According to HSE06, a P substitutional on Al in Al$_{8}$SbAs$_{7}$ (space group F-43m) (an ordered alloy, on the 16e site with 3 As + 1 Sb neighbours at a mean 2.49 Å) has a highest stable charge of 2 e and a lowest stable charge of 0.00 e.